DFT results

formula, system, theory, remark, "log10 of the site-normalized backward rate constant in s⁻¹ at unit coverages, 300 °C"
HCOOH* → HCO* + OH* on CO-precovered Mo(110) (7.1 CO/nm²), supercell area of 1.12 nm², harmonic transition-state theory on r2SCAN+rVV10//rev-vdW-DF2, "the same calculation in rev-vdW-DF2 missed its lab check on clean surfaces' barriers; the layer rearranges into a higher form than its reference, and a lower one may exist", -5.5